{"formula": "Ga2Au2CaSr", "sg": "No. 12", "xc": "PBEsol", "density of electronic states g(E) within roughly 0.4 eV on either side of the Fermi level [states/eV per atom]": 0.538}
{"formula": "thallous phosphate", "sg": "No. 173", "case": "Sn-for-P substitution (Sn_{P}), on 1 of 4 sublattice sites", "xc": "HSE06", "remark": "doubtful: it includes the strain energy of another functional's geometry", "substitution energy E_sub [eV]": 7.02}
{"formula": "G-phase Al12Mn", "case": "Au-for-Al substitution (Au_{Al}), dopant: Au, 4.17%", "xc": "r2SCAN", "density of electronic states g(E) within roughly 0.4 eV on either side of the Fermi level [states/eV per atom]": 0.316}
{"formula": "AlInSc2N4(110) slab", "sg": "No. 123", "case": "8.9 Å thick film", "xc": "r2SCAN", "CBM depth below vacuum [eV]": 3.16}
{"formula": "Ga2AuBa", "sg": "No. 63", "xc": "HSE06", "calculated band-gap energy [eV]": 0.00}
{"formula": "Zn2Hg3Te5", "sg": "No. 22", "case": "I-for-Te substitution (I_{Te}) (site 2 of 3), on 1 of 15 sublattice sites", "xc": "r2SCAN", "calculated largest energy gap near the Fermi level [eV]": 0.261, "calculated electronic gap between occupied and empty levels [eV]": 0.000}
{"formula": "Ga2B5N6As", "sg": "Cm", "case": "Cd substituting for Ga (3-fold site), 1 in 6", "xc": "r2SCAN", "lattice parameter along the a axis [angstrom]": 9.534, "cell parameter along the b axis [angstrom]": 2.807, "unit cell dimension c [angstrom]": 8.945, "mean distance between the dopant and its 3 nearest neighbours [angstrom]": 2.083, "change in average atomic volume [%]": 1.392}
{"formula": "CoCu2Al4", "sg": "C2/m", "case": "(110) surface, 7.9 Å film", "xc": "PBEsol", "calculated band-gap energy [eV]": 0.00}
{"formula": "Cu2Au3", "case": "(001)-oriented slab, film thickness ca. 13 Å, Miller indices {111} in the underlying tetragonal lattice, Zn substitution at the outermost Au positions", "xc": "vdW-DF3-opt2", "WF [eV]": 4.83}
{"formula": "BiYLaTe(11-20) slab", "sg": "No. 160", "case": "9.0 Å thick film", "xc": "HSE06", "calculated band-gap energy [eV]": 0.00}
{"formula": "Ga2IrCr(110) slab", "sg": "No. 225", "case": "4.3 Å thick film", "xc": "r2SCAN", "WF [eV]": 4.76}
{"formula": "TiHfN", "sg": "No. 156", "case": "neutral Ti-on-Hf antisite (Ti_{Hf}), 27-atom simulation cell", "xc": "r2SCAN", "average nearest-neighbor outward relaxation at the defect site [angstrom]": -0.035, "greatest distance moved by any host atom [angstrom]": 0.035}